Computed values

the aqueous conversion of [Cu(NH3)(OH)(H2O)3]⁺ (square pyramidal, doublet) to [Cu(NH3)(OH)(H2O)2]⁺ (square planar, doublet), balanced by liquid water by LC-ωPBE-D3(BJ)/SMD//B3LYP-D4 with no outer waters (remark: not checked against measurements) → standard Gibbs energy difference (products − reactants) at 25 °C -2.0 kJ mol⁻¹
ionizing collision of an electron with a free GeClBr3 molecule producing GeClBr2 + Br⁺ + 2e by ωB97M-V//ωB97X-D3(BJ) (remark: not checked against measurements) → minimum energy thermochemically required for the reaction at 0 K 14.72 eV
gas-phase reaction InF2 → InF + F by a collision-limit estimate on ωB97M(2)//PBE0-D3(BJ) (remark: not checked against measurements) → maximum possible log10 k∞ at 200 °C, k∞ in s⁻¹ -11.9, maximum possible log10 k∞ at 300 °C, k∞ in s⁻¹ -7.2, maximum possible log10 k∞ at 400 °C, k∞ in s⁻¹ -3.8
elementary step CH2CHCHCH2* + * → CH2CHCHCH* + H* on θ-CuAl2(001) with Al termination by rev-vdW-DF2 (remark: this method missed its lab check) → E_TS − E_IS, with the adsorbed reactant as initial state 1.69 eV, energy of the activated complex relative to the reactant in the gas phase -0.12 eV
Al5W (P6322), jump of one host Al atom into a neighboring Al vacancy, 2.81 Å jump with fractional vector 0.33, 0.67, 0, from the 2b Al site to the 2d Al site by r2SCAN + a wind-force scattering model (remark: this method missed its lab check; its sign is often wrong in transition metals) → wind effective valence times resistivity, K, with the current parallel to the atomic jump (negative sign for a wind force along the electron flow) -37 μΩ-cm
chlorinated monoclinic HfO2(-111), with 2.3 terminal Cl and 6.9 bridging Cl per nm², one impact of a neutral 25 eV Ar atom, incident along the normal, aimed at a point 0.1 Å from the highest Hf atom, on a line that passes 0.10 Å from Hf at the top and 1.27 Å from O 1.5 Å below the top, slab at 0 K, depths below the host's highest atom, negative above it by r2SCAN molecular dynamics (remark: one trajectory, not a mean) → potential energy gain after 138.4 fs 9.02 eV, potential energy gain after 222.4 fs 8.70 eV
amorphous oxide of In and Zn in the atomic ratio 2:1, In atom (bonded to 6 O; 2.59 Å from the defect) at interstitial H (charge +1; as a hydroxyl; nearest metals In at 2.6 Å, In at 2.6 Å, Zn at 2.7 Å, Zn at 2.8 Å and Zn at 3.0 Å) by r2SCAN meta-GGA (remark: not checked against measurements; a learned potential made the glass; includes a lasting rearrangement of the glass; without the cell's charged background, about 0.2 eV higher per unit of positive charge; with the core hole its sign may differ) → initial-state In 1s core-level shift (CLS) from the mean In binding energy in the defect-free film -0.41 eV, initial-state In 1s core-level binding energy shift relative to the same atom in the defect-free structure -0.09 eV
bare Ru(0001), reaction C5HF6O2* + H2 → Hhfac + H* at a full inhibitor layer of hexafluoroacetylacetone (enol) (bound by Hhfac → C5HO2F6* + ½ H2; 2.5 per nm²), 1.57 nm² cell, gas at 10 Pa by transition-state theory on optB88-vdW//r2SCAN+rVV10 (remark: r2SCAN+rVV10 missed its lab check on layers' densities and losses; the adsorbed molecule has a nearly broken bond; the loss may only thin the layer; with estimated vibrations) → log10(r_net / s⁻¹) per site at 150 °C, competing reactions neglected -7.4, log10(r_net / s⁻¹) per site at 250 °C, competing reactions neglected -4.0, log10(r_net / s⁻¹) per site at 350 °C, competing reactions neglected -1.8, log10(r_net / s⁻¹) per site at 450 °C, competing reactions neglected -0.3